Computed values

ωB97M-V/SMD//B3LYP-D4 run on Si(SiH3)3–Br + HF reaction in water (Si–Br cleavage, cluster model of Si following a halogen etch), 3 further explicit waters, etchant at 1 mol/L, associative path (remark: this method missed its lab check; no saddle was found, so a constrained structure stands in for it) finished: electronic energy change from the isolated reactants to transition state 2 (Si-Br bond dissociation) = -62.6 kJ mol⁻¹
ωB97M-V/SMD//B3LYP-D4 run on H3PO4-assisted hydrolysis of the Si–N bond in the silicon nitride cluster model Si(NHSiH3)2F-NHSiH3 in aqueous solution, 3 further explicit waters, etchant at 1 mol/L, associative path (remark: this method missed its lab check) finished: ΔE_elec of the H-transfer transition state TS2 vs. separated reactants = -33.2 kJ mol⁻¹, ΔE(TS3, H transfer) relative to isolated reactants = -32.6 kJ mol⁻¹
ωB97M-V/SMD//B3LYP-D4 run on the aqueous cleavage of the Ge-Ge bond of Ge(SiH3)2(OH)-GeH3 (a cluster model of SiGe) by OH⁻, 3 further explicit waters, etchant at 1 mol/L, associative path (remark: this method missed its lab check) finished: relative electronic energy of TS2 (Ge–Ge scission, separated reactants = 0) = -4.3 kJ mol⁻¹
ωB97M-V/SMD//B3LYP-D4 run on the aqueous oxidation of the Si-C bond of Si(OH)2F-CH3 (a cluster model of a low-k organosilicate) by H2O2 with F⁻, 3 further explicit waters, etchant at 1 mol/L, its parts already together, multistep oxidation (remark: this method missed its lab check; probably too high, as this functional overestimates saddles with a long O-O bond) finished: TS2 electronic energy relative to the reactant asymptote, concerted C-O formation, Si-C and O-O cleavage with H transfer = 89.3 kJ mol⁻¹
ωB97M-V/SMD//B3LYP-D4 run on oxidation by HO2⁻(aq) of the Si-C bond of the Si(OSiH3)2(OH)-CH3 cluster, a model of low-k organosilicate, 3 further explicit waters, etchant at 1 mol/L, multistep oxidation (remark: this method missed its lab check; probably too high, as this functional overestimates saddles with a long O-O bond) finished: TS2 electronic energy relative to the reactant asymptote, concerted C-O formation, Si-C and O-O cleavage with H transfer = 54.4 kJ mol⁻¹